Simulation summary

r2SCAN+U gives CoI6 in I-4 (remark: the magnetic order is undecided) a max. atomic moment of 2.60 μ_B, a μ_0M of 0.07 T and an energy change from FM to the most stable non-FM ordering of 0.0 meV per magnetic atom.

r2SCAN predicts that IrSb2 in P21/c has a magnetic moment of 0.00 μ_B/atom.

r2SCAN+rVV10 predicts that Bi2ScTe3Cl3 in R-3 has a formation energy from the elements of -1.16 eV atom⁻¹.

r2SCAN+rVV10 predicts that Hg6B8O15 in C2/c has a formation energy from the elements of -1.86 eV atom⁻¹.